Computed values

At the LAK on r2SCAN geometries level, Ge (Fd-3m) substitutionally doped with 1.4×10²¹ cm⁻³ Bi (3.12 at.%) (periodically repeated neutral dopants, lattice constants fixed at the undoped r2SCAN values, no SOC, L-point conduction band edge) (remark: not checked against measurements; the Fermi level is uncertain; the sampled k-points may miss some valleys) shows an E_F − E_C of 0.449 eV.